Simulation summary

Formula  Symmetry  Case  Theory  Remark  E_f [eV]
TiV2Ir  P4_2/mmc  neutral vanadium antisite on the Ir site, 32-atom cell, from the pure elements  DFT-r2SCAN  -  2.56
Ta5WMo6  Immm  neutral interstitial N atom (N(i)), 24-atom cell, from the pure elements  DFT-PBEsol  -  -0.77
La2Au3ZnGa4  P-4m2  neutral Au-site vacancy (VAu) (4-fold site), 30-atom cell, from the pure elements  MACE-MPA-0 (machine-learned potential)  -  1.59
MgHf4N5  I4/m  neutral Hf vacancy, 30-atom cell, from the pure elements  DFT-PBEsol  -  3.36
Pb8S5SeTe2  P2/m  neutral Te antisite on the S site (TeS) (site 3 of 3), 32-atom cell, from the pure elements  DFT (LDA)  doubtful: it includes the strain energy of another functional's geometry  0.37
CoC6N6H3 (trihydrogen hexacyanocobaltate)  P-31m  neutral H-site vacancy (VH), 32-atom cell, from the pure elements  DFT-HSE06  doubtful: it includes the strain energy of another functional's geometry  4.28
Ti2Pt9Ge  P4/mmm  neutral O interstitial, 24-atom cell, from the pure elements  r²SCAN+D3(BJ)-ATM  -  4.39
L13 Pt3Cu  -  neutral Cu antisite on the Pt site (CuPt) (next to 4 Cu and 8 Pt), 32-atom cell, Cu-rich  PET-OMAD-S (machine-learned potential)  -  -0.20
Hf5Se7Te3  P3m1  neutral Te-site vacancy (VTe) (site 3 of 3), 45-atom cell, from the pure elements  OFR2  doubtful: it includes the strain energy of another functional's geometry  2.80
BaPdZnAl  R3m  neutral Pd antisite on the Al site (PdAl), 32-atom cell, from the pure elements  optB88-vdW  doubtful: it includes the strain energy of another functional's geometry  -0.07
K4Ag2SbBi  Amm2  neutral Bi-site vacancy (VBi), 32-atom cell, from the pure elements  MS1  doubtful: it includes the strain energy of another functional's geometry  2.58
MnFe14Ga  Cmmm  neutral Fe-site vacancy (VFe) (site 3 of 6), 32-atom cell, from the pure elements  mBEEF  doubtful: it includes the strain energy of another functional's geometry  1.43
CdHg2ZnTe4  P1  neutral native Te interstitial (Te(i)), 32-atom cell, from the pure elements  PET-MAD-S 1.6 (machine-learned potential)  -  1.60
Sc3CuZn3Si2  P31m  neutral Sc antisite on the Zn site (ScZn), 27-atom cell, from the pure elements  DFT-r2SCAN  -  0.91
InGa2N2As  Imm2  neutral Ga vacancy (next to 4 N), 30-atom cell, from the pure elements  DFT-HSE06  doubtful: it includes the strain energy of another functional's geometry  2.29
RuAgO3  Pmmm  neutral Ag-site vacancy (VAg), 30-atom cell, from the pure elements  DFT-PBEsol  -  0.22
CeCo3B2  P6/mmm  neutral Ce-site vacancy (VCe), 36-atom cell, from the pure elements  N12  doubtful: it includes the strain energy of another functional's geometry  3.59
W3GeSi5  Fmm2  neutral Ge antisite on the Si site (GeSi) (next to 5 Si and 5 W), 27-atom cell, from the pure elements  DFT-HSE06  doubtful: it includes the strain energy of another functional's geometry  0.71
UCoGa5  P4/mmm  neutral Ga vacancy (12-fold site), 28-atom cell, from the pure elements  mBEEF  doubtful: it includes the strain energy of another functional's geometry  2.05
Na2ScSbTe4  P2/m  neutral Na-site vacancy (VNa) (site 1 of 2), 32-atom cell, from the pure elements  SCAN+rVV10  doubtful: it includes the strain energy of another functional's geometry  2.25
Sb6STe8  Cm  neutral Te antisite on the Sb site (TeSb) (site 2 of 4), 30-atom cell, from the pure elements  rVV10  -  0.87
InGa4As2Sb3  Cm  neutral Ga antisite on the As site (GaAs), 30-atom cell, from the pure elements  DFT-HSE06  doubtful: it includes the strain energy of another functional's geometry  2.02
double perovskite Ca2CoTeO6  -  neutral O-site vacancy (VO) (site 3 of 3), 40-atom cell, from the pure elements  DFT-HSE06  -  3.41
Ni (nickel)  R-3m  neutral interstitial H atom (H(i)), 27-atom cell, from the pure elements  DFT-PBEsol  doubtful: it relaxed to a cell whose proportions differ from the given one's by over 8%  -0.09
Ga2Se3 (gallium sesquiselenide)  C2/m  neutral Se-site vacancy (VSe) (site 3 of 3), 30-atom cell, Ga-rich  r²SCAN+D3(BJ)  -  0.51
La2TeH4  R-3m  neutral Te vacancy, 49-atom cell, from the pure elements  DFT-PBEsol  -  3.65
Ca3Cu2O4Br2  I4/mmm  neutral native Ca interstitial (Ca(i)), 33-atom cell, from the pure elements  MACE-MPA-0 (machine-learned potential)  doubtful: it includes the strain energy of another functional's geometry  0.33
TiRu6Si5  C2/m  neutral Si-site vacancy (VSi) (site 3 of 3), 36-atom cell, from the pure elements  DFT-PBEsol  doubtful  1.43
BaSrAg2Zn2  P-3m1  neutral Zn vacancy, 24-atom cell, from the pure elements  PET-OMAD-S (machine-learned potential)  -  0.63
TiNbAlN  P-6m2  neutral Nb antisite on the Al site (NbAl) (next to 6 Al and 6 Nb), 32-atom cell, from the pure elements  DFT-r2SCAN  -  0.98
Ti6NbMoC4  R3m  neutral Ti-site vacancy (VTi) (site 1 of 2), 24-atom cell, from the pure elements  r²SCAN+SOC  doubtful: it includes the strain energy of another functional's geometry  4.17
Sc2C3N6  C2/m  neutral C-site vacancy (VC) (site 1 of 2), 33-atom cell, from the pure elements  DFT-r2SCAN  -  2.85